formula  space group  case  method  strain normal to the (11-20) plane [%]
AlB2-type zirconium boride  P6/mmm, #191  -0.8% (11-20) biaxial strain  PBEsol  0.266
Al3NP2  P3m1, #156  +0.8% (11-20) biaxial strain  r2SCAN  -0.566
NaNCO  R3m  +1% biaxial strain in the (11-20) plane  r2SCAN  -0.891